First-principles data

When a neutral S-on-Te antisite (S_Te) (site 1 of 2) in ordered CdS0.5Te0.5 in Cm (periodic cell with 32 atoms) is calculated with DD-RSH-CAM, the calculated widest band gap in the vicinity of the Fermi level is 1.296 eV and the calculated electronic gap between occupied and empty levels is 1.296 eV.
We ran HSE on a P substitutional on Se (P_Se) (site 1 of 2) in Ba2SiSSe3 in P21/m (P doping level: 8.33%) and found that its calculated widest band gap in the vicinity of the Fermi level is 1.842 eV, its calculated electronic gap between occupied and empty levels is 1.266 eV, its total spin moment per cell is 1 μB and its largest atomic spin magnetic moment is 0.405 μB.
We ran HSE on an In substitutional on Zn (In_Zn) (site 1 of 4) in ordered Cd0.125Zn0.875O in Amm2 (1 in every 14 substituted) and found that its calculated widest band gap in the vicinity of the Fermi level is 1.807 eV and its calculated electronic gap between occupied and empty levels is 0.000 eV.
We ran r²SCAN on a neutral Cu interstitial in MgCdZn5O7 in R3m (42-atom cell) and found that its calculated widest band gap in the vicinity of the Fermi level is 0.243 eV and its calculated electronic gap between occupied and empty levels is 0.000 eV.
When MgCd2SeTe2 in Cm is calculated with GGA-PBEsol, the calculated widest band gap in the vicinity of the Fermi level is 0.982 eV and the calculated electronic gap between occupied and empty levels is 0.982 eV.
When Gd substituting for Lu in fergusonite LuNbO4 in C2/c (1 in 4) is calculated with DD-RSH-CAM, the calculated widest band gap in the vicinity of the Fermi level is 6.301 eV, the calculated electronic gap between occupied and empty levels is 6.301 eV, the total spin moment per cell is 7 μB and the largest atomic spin magnetic moment is 6.919 μB.
When a neutral K vacancy (V_K) in orthorhombic KCNS (periodic cell with 32 atoms) is calculated with r²SCAN, the calculated widest band gap in the vicinity of the Fermi level is 4.344 eV and the calculated electronic gap between occupied and empty levels is 0.000 eV.
When NiN2S2 in C2/m is calculated with DFT-LDA, the calculated widest band gap in the vicinity of the Fermi level is 0.399 eV and the calculated electronic gap between occupied and empty levels is 0.399 eV.
When SnSi4 in I-4m2 is calculated with mBJ, the calculated widest band gap in the vicinity of the Fermi level is 0.815 eV and the calculated electronic gap between occupied and empty levels is 0.815 eV.
When a neutral S vacancy (site 5 of 5) in a sheet of WMo2S5Te (27-atom cell) is calculated with TASK, the calculated widest band gap in the vicinity of the Fermi level is 1.059 eV and the calculated electronic gap between occupied and empty levels is 1.059 eV.
We ran r²SCAN+rVV10 on a neutral S-on-Se antisite (site 2 of 3) in Zn4SSe3 in Cm (32-atom cell) and found that its calculated widest band gap in the vicinity of the Fermi level is 2.008 eV and its calculated electronic gap between occupied and empty levels is 2.008 eV.
We ran HSE06+D3(BJ) on a neutral Hf vacancy in HfSeH2 in R-3m (32-atom cell) (remark: doubtful: the moment doesn't fit the electron count, so bands are partly filled on this k-mesh) and found that its calculated widest band gap in the vicinity of the Fermi level is 0.444 eV, its calculated electronic gap between occupied and empty levels is 0.000 eV, its total spin moment per cell is 0.750 μB and its largest atomic spin magnetic moment is 0.503 μB.